Simulation summary

With r²SCAN, we obtain for monoclinic β-Ga2O3 (C2/m) with 8.33% of the Ga atoms replaced by W (3.2×10²¹ cm⁻³) (r2SCAN cell dimensions of the dopant-free crystal, periodic neutral dopants on 6-coordinate sites with O ligands, local point group m, spin-orbit effects excluded) (remark: not checked against measurements; dopant states pin the Fermi level, so the carrier count is an estimate) a Fermi energy measured from the bottom of the conduction band for rigid filling of the undoped host bands with as many electrons of 0.375 eV and a g(E_F) of the undoped host in the rigid-band model at equal electron concentration of 7e+20 per eV per cm³.

With r²SCAN+rVV10, we obtain for the band of the Si-O stretch of OH bonded to Si (mixed with the motion of the slab's own bonds; 4 modes per cell) on α-cristobalite SiO2(101) surface with 2.4 trimethylsiloxy and 2.4 OH groups per nm² (lateral cell size 1.6 nm²) (remark: not checked against measurements; one of several forms of this termination) an absolute IR intensity A per cell (E-field perpendicular to the surface) of 48 km/mol.

With optB88-vdW//PBE0-D3(BJ), we obtain for the gas-phase reaction Al(C2H5)2(MeCp) → Al(C2H5)2 + MeCp (remark: not checked against measurements) an enthalpy change for the reaction at 298 K of 300.6 kJ/mol.

With PBE0-D3(BJ), we obtain for the gas-phase reaction Cu(hfac)(vtms) + NH3 → Cu(NH2)(vtms) + Hhfac (hfac: hexafluoroacetylacetonato, vtms: vinyltrimethylsilane) (remark: not checked against measurements) a ΔH(298 K) of reaction of 144.2 kJ/mol and an entropy of reaction, ΔS_rxn (T = 298 K, P = 1 bar) of 51 J/(mol K).

With r²SCAN+rVV10, we obtain for the reaction BH2* → BH* + H* (decomposition of an adsorbed fragment; the group's H moves to a surface C atom that is bonded to its site) at two bonded surface atoms (Si-BH2 and bare C) on otherwise H-passivated 4H-SiC(11-20) (1.07 nm² slab cell) (remark: other bonds change too; the surface rearranged as it relaxed) a transition-state interatomic distance of the H–C bond made in the reaction of 1.47 angstrom, a TS bond length of the B–H bond that is cleaved of 1.31 angstrom and a lower limit of the transition-state imaginary frequency of 1137 cm^-1.

With harmonic transition-state theory on rev-vdW-DF2, we obtain for splitting of Ir(CH2CHCH2)3* into Ir(CH2CHCH2)2* + CH2CHCH2* on the mixed aluminum/iridium-terminated IrAl(110) surface (remark: this method missed its lab check on barriers; a bond is so stretched that an adsorbate may be little more than its pieces; only an estimate, as no saddle converged) a common logarithm of the rate constant of the back reaction in s⁻¹ per site, at 300 °C and unit coverages of -16.6.

With scalar-relativistic Hartree-Fock, we obtain for an isolated pair of neutral Si and Ti atoms (lowest electronic state found, head-on collision, by centre-of-mass energy) (remark: not checked against measurements) a turning-point distance for a collision energy of 3000 eV of 0.2842 angstrom.

With r²SCAN ΔSCF on r²SCAN+rVV10 geometries, we obtain for an F atom (bonded to Ta of the surface; F-surface Ta 1.91 Å; one of 2 alike) of reacted NF3 (split into N (on Ta) and 3 × F (on Ta)) on bare cubic TaN(100), distorted (coverage 0.65 per nm²) (remark: its lab check passed, but had no case like this; the thin slab distorts; the surface is metastable, as it has a lower form; the slab is probably too thin, so it may be 0.4 eV off; other products may be lower) a F 1s BE (vs. E_F, one-point calibration to experiment) of 684.14 eV.

With ωB97M-V//ωB97X-D3(BJ), we obtain for removal of one neutral oxygen atom from MnO2⁺ in vacuum to leave MnO⁺ (remark: not checked against measurements; unsure, as CCSD(T) disagrees; the double hybrid and the other functionals disagree; a ground state's spin is unsure; spin-contaminated) a D(0 K) of 2.06 eV.

With RPBE on rescaled r²SCAN geometries, we obtain for a free-standing 1.24 nm diameter [100] nanowire of TaAs (I41md) (24 atoms per repeat, as Ta12As12) (remark: partly reconstructed from the ideal cut; its moments gain little, and may vanish with more k-points) a N(E_F) of 0.531 states/(eV atom).

With DD-PBE0 on HSE06 geometries, we obtain for zinc at the indium position (ZnIn) in bixbyite indium(III) oxide (Ia-3, no. 206) (charge 0, spin 1/2, on the In site with 6 O at a mean 2.19 Å, about C2 symmetry, nucleus: Zn with 6 O at 2.10 to 2.20 Å, part of the defect, 2.1 Å from the atom with the most spin) (remark: a lower, rearranged state exists; the isotropic part lacks core polarization) an isotropic hyperfine coupling constant of ⁶⁷Zn of -44.0 MHz and an axial hyperfine parameter b(⁶⁷Zn) (where A∥ = a + 2b) of -2.92 MHz.

With rev-vdW-DF2//PBE0-D3(BJ), we obtain for the gas-phase reaction CH3N(CH3)CH2CH2NCH2 → CH3N(CH2)CH3 + CH2NCH2 (remark: not checked against measurements) an enthalpy change for the reaction at 298 K of 259.4 kJ/mol.

Calculations on the reaction BHBr* → BH* + Br* on Mo(110) with r²SCAN+rVV10//rev-vdW-DF2 (remark: not checked against measurements) yield a surface reaction energy ΔE, each adsorbate in its own cell of -1.05 eV.

With a collision-limit estimate on PBE0-D3(BJ), we obtain for the gas-phase reaction BBr3(NH3) → BBr3 + NH3 (remark: not checked against measurements) an upper-bound log10 k(p→∞) at 200 °C, with k in s⁻¹ of 5.1, an upper-bound log10 k(p→∞) at 300 °C, with k in s⁻¹ of 7.3 and an upper-bound log10 k(p→∞) at 400 °C, with k in s⁻¹ of 8.8.

Calculations on the surface reaction SiBr3N(CH3)2_ads → N(CH3)2_ads + SiBr3_ads on tetragonal MoSi2(112), Si termination with optB88-vdW//rev-vdW-DF2 (remark: not checked against measurements) yield a surface reaction energy ΔE, each adsorbate in its own cell of -1.01 eV.

Calculations on the reaction [C5H7O2]* + Hf(NMe2)4 → NMe2* + [C5H7O2]Hf(NMe2)3* (Hf(NMe2)4 = tetrakis(dimethylamido)hafnium) at a full inhibitor layer of acetylacetone (enol) (bound by Hacac → C5H7O2* + ½ H2; 2.7 per nm²), less one molecule per cell, on bare Co(0001) (1.47 nm² cell, gas at 10 Pa) with transition-state theory on r²SCAN+rVV10 (remark: not checked against measurements; from a constrained structure, not a true saddle; with estimated vibrations) yield a log10 of the attempt frequency for reaction from the adsorbed state in s⁻¹ at 250 °C of 13.1 and a log k (base 10, k in s⁻¹) for the surface reaction from the adsorbed state at 250 °C of 7.6.

Calculations on silicon at the hafnium position adjacent to interstitial oxygen (Si_Hf–O_i) in monoclinic hafnia (P2_1/c, no. 14) (charge state -1, total spin 1/2, approximate point group C1) with PBEsol on HSE06 geometries (remark: this charge is never the stable one) yield a N↑ − N↓ summed over all Hf atoms of 0.00 electrons, a N↑ − N↓ summed over all O atoms of 0.99 electrons and a N↑ − N↓ summed over all Si atoms of 0.01 electrons.

Calculations on a Ga atom (bonded to 4 O; 3.99 Å from the defect) at an O vacancy (charge +2; the missing O was bonded to 2 In and 2 Zn; nearest metals Zn at 1.9 Å, In at 2.2 Å, In at 2.3 Å, Zn at 2.6 Å and Ga at 3.2 Å) in amorphous In-Ga-Zn-O (In:Ga:Zn = 5:1:6) with r²SCAN (remark: such values missed their lab check; a learned potential made the glass) yield a ⁷¹Ga quadrupole coupling constant (C_Q) of 18.5 MHz and an EFG tensor asymmetry of 0.54.

With CCSD(T)//ωB97X-D3(BJ), we obtain for TaCl2(NH2)(g) dissociating to TaCl2(g) and NH2(g) (remark: not checked against measurements; a ground state's spin is unsure) a bond cleavage energy at 0 K of 4.39 eV.

Calculations on the gas-phase reaction MoF6 + Si(NH2)(OSiH3)3 → Mo(NH2)F5 + SiF(OSiH3)3 (second reactant: a molecular model of an amino group on oxide; surface modeled: silicon oxynitride) with ωB97X-D3(BJ) yield a first reactant's reacting Mo–F bond length of 1.82 angstrom, a first-reactant Mayer bond order for the Mo–F bond that undergoes reaction of 0.97, a q(Mo) (Hirshfeld, reactant 1) of 1.15 e, a reacting Si-N bond distance in reactant 2 of 1.70 angstrom, a Mayer bond index for the Si-N bond that reacts in the second reactant of 1.31 and a q_Hirshfeld(Si) at the reaction site in reactant 2 of 0.58 e.

Calculations on Na adatom on free-standing 1H-WS2 monolayer with a W monovacancy with HSE06+rVV10 on r²SCAN+rVV10 geometries (remark: the same calculation in r2SCAN+rVV10 missed its lab check) yield a binding energy at the most stable site, relative to the free atom (positive = bound) of 3.11 eV, an E_TS (through-sheet penetration, free atom = 0) of -2.14 eV, an energy at the most stable site relative to an adatom on the pristine sheet of -2.15 eV and an energy difference between the penetration transition state and an adatom on the pristine sheet, positive if the transition state is higher of -1.18 eV.

Calculations on TiO2 anatase ((001) film strained 50% of the way to the lattice of CaRuO3, space group I41/amd, the ideal anatase cell's axes a ≤ b) with LDA (remark: not checked against measurements) yield an a of 3.757 angstrom, a unit-cell dimension b of 3.757 angstrom, a c of 9.403 angstrom and a cell volume divided by the number of formula units of 33.18 Å^3.

Calculations on polar orthorhombic (Pca21) Hf0.5Zr0.5O2 with Ge on 6.25% of the cation sites (epitaxial constraint: polar phase (111), biaxial strain +2%, orientation of lowest energy for this phase, 1 SQS, Hf15Zr15Ge2O64) with HSE06 on r²SCAN+rVV10 geometries (remark: not checked against measurements) yield a total energy relative to the ferroelectric orthorhombic (Pca2_1) film of 0.0 meV per formula unit.

With r²SCAN, we obtain for a Ga atom (neighbours O at 1.80, 1.81, 1.86 and 1.94 Å; nearest metal Zn at 3.16 Å; 2.41 Å from the defect) at interstitial H (charge +1; as a hydroxyl; nearest metals Ga at 2.4 Å, Zn at 2.5 Å, Zn at 2.6 Å, Zn at 2.8 Å and Ga at 2.9 Å) in amorphous In-Ga-Zn-O (In:Ga:Zn = 1:1:2) (remark: such values missed their lab check; a learned potential made the glass) a ⁷¹Ga quadrupole coupling constant (C_Q) of -22.2 MHz and an EFG tensor asymmetry of 0.71.